DD-r²SCAN predicts that interstitial hydrogen in 4H-SiC (net spin 0 μB at charge +1 and 1 μB at charge 0) (remark: one charge is never the lowest (negative U); from an extrapolated curve; such values missed their lab check) has a relaxation energy (charge 0, from the geometry of charge +1) of 1.62 eV. DD-r²SCAN gives interstitial germanium in Si-I (net spin 1 μB at charge +1 and 0 μB at charge 0, in a metastable form at charge +1) (remark: one charge is never the lowest (negative U); such values missed their lab check) a relaxation energy (charge +1, from the geometry of charge 0) of 0.26 eV and a relaxation energy (charge 0, from the geometry of charge +1) of 0.32 eV. DD-r²SCAN predicts that interstitial gold in monoclinic HfO₂ [No. 14] (net spin 0 μB at charge +3 and 1 μB at charge +2) (remark: one charge is never the lowest (negative U); such values missed their lab check) has a relaxation energy (charge +3, from the geometry of charge +2) of 1.33 eV, a Huang Rhys factor (charge +3, from the geometry of charge +2) of 26, an effective phonon energy (charge +3, along the +3/+2 configuration coordinate) of 47 meV, a relaxation energy (charge +2, from the geometry of charge +3) of 1.45 eV, a Huang Rhys factor (charge +2, from the geometry of charge +3) of 31 and an effective phonon energy (charge +2, along the +3/+2 configuration coordinate) of 43 meV. HISS predicts that a gold atom occupying a silicon lattice site in alpha-quartz SiO₂ (net spin 1 μB at charge 0 and 0 μB at charge -1) (remark: such values missed their lab check) has a relaxation energy (charge 0, from the geometry of charge -1) of 1.04 eV, a Huang Rhys factor (charge 0, from the geometry of charge -1) of 33, an effective phonon energy (charge 0, along the 0/-1 configuration coordinate) of 24 meV, a relaxation energy (charge -1, from the geometry of charge 0) of 1.08 eV, a Huang Rhys factor (charge -1, from the geometry of charge 0) of 32 and an effective phonon energy (charge -1, along the 0/-1 configuration coordinate) of 26 meV. HSE06 gives a platinum atom occupying a gallium lattice site in monoclinic Ga₂O₃ (on the Ga site with 6 O neighbours at a mean 2.00 Å, net spin 1 μB at charge 0 and 0 μB at charge -1) (remark: a lower electronic state was found; such values missed their lab check) a relaxation energy (charge 0, from the geometry of charge -1) of 1.53 eV, a Huang Rhys factor (charge 0, from the geometry of charge -1) of 35, an effective phonon energy (charge 0, along the 0/-1 configuration coordinate) of 39 meV, a relaxation energy (charge -1, from the geometry of charge 0) of 1.38 eV, a Huang Rhys factor (charge -1, from the geometry of charge 0) of 38 and an effective phonon energy (charge -1, along the 0/-1 configuration coordinate) of 32 meV. DD-r²SCAN gives N on Si's site in beta-Si3N4 [P63/m] (net spin 0 μB at charge +1 and 1 μB at charge 0) (remark: a lower electronic state was found; such values missed their lab check) a relaxation energy (charge +1, from the geometry of charge 0) of 1.11 eV, a Huang Rhys factor (charge +1, from the geometry of charge 0) of 17, an effective phonon energy (charge +1, along the +1/0 configuration coordinate) of 60 meV, a relaxation energy (charge 0, from the geometry of charge +1) of 2.78 eV, a Huang Rhys factor (charge 0, from the geometry of charge +1) of 68 and an effective phonon energy (charge 0, along the +1/0 configuration coordinate) of 39 meV. HISS gives a niobium atom occupying a gallium lattice site in wurtzite GaN [No. 186] (net spin 0 μB at charge +2 and 1 μB at charge +1) (remark: such values missed their lab check) a relaxation energy (charge +2, from the geometry of charge +1) of 0.75 eV, a Huang Rhys factor (charge +2, from the geometry of charge +1) of 13, an effective phonon energy (charge +2, along the +2/+1 configuration coordinate) of 53 meV, a relaxation energy (charge +1, from the geometry of charge +2) of 0.73 eV, a Huang Rhys factor (charge +1, from the geometry of charge +2) of 13 and an effective phonon energy (charge +1, along the +2/+1 configuration coordinate) of 50 meV. HISS predicts that an oxygen atom occupying a nitrogen lattice site in c-BN (net spin 0 μB at charge +1 and 1 μB at charge 0) (remark: one charge is never the lowest (negative U); such values missed their lab check) has a relaxation energy (charge +1, from the geometry of charge 0) of 1.18 eV, a Huang Rhys factor (charge +1, from the geometry of charge 0) of 14, an effective phonon energy (charge +1, along the +1/0 configuration coordinate) of 76 meV, an effective phonon energy (charge 0, along the +1/0 configuration coordinate) of 70 meV and an emission width at 0 K (hole capture at charge 0) of 0.62 eV. HSE06 gives a complex of a missing oxygen atom and a tin atom occupying an indium lattice site in InGaZnO₄ [No. 10] (with its cations ordered, on the In site with 6 O neighbours at a mean 2.19 Å and the O site with 1 Ga + 3 In neighbours at a mean 2.15 Å, net spin 0 μB at charge +3 and 1 μB at charge +2, in a metastable form at charge +2) (remark: one charge is never the lowest (negative U); the pair isn't bound at some charges; from an extrapolated curve; such values missed their lab check) a relaxation energy (charge +2, from the geometry of charge +3) of 0.94 eV. HSE06 predicts that interstitial rhodium in alpha-Al₂O₃ (net spin 0 μB at charge +3 and 1 μB at charge +2, in a metastable form at charge +3) (remark: such values missed their lab check) has a relaxation energy (charge +3, from the geometry of charge +2) of 1.62 eV, a Huang Rhys factor (charge +3, from the geometry of charge +2) of 20, an effective phonon energy (charge +3, along the +3/+2 configuration coordinate) of 73 meV, a relaxation energy (charge +2, from the geometry of charge +3) of 1.71 eV, a Huang Rhys factor (charge +2, from the geometry of charge +3) of 22 and an effective phonon energy (charge +2, along the +3/+2 configuration coordinate) of 70 meV.